{"formula": "(Mg, Ti)-codoped w-AlN with Mg on 16.7% and Ti on 16.7% of cation sites", "case": "(0001) thin film under +3% biaxial strain, one quasirandom Al32Mg8Ti8N48 supercell", "xc": "HSE06 on r²SCAN+rVV10 geometries", "remark": "this method missed its lab check", "theoretical electronic band gap (counting any defect levels) [eV]": 2.67}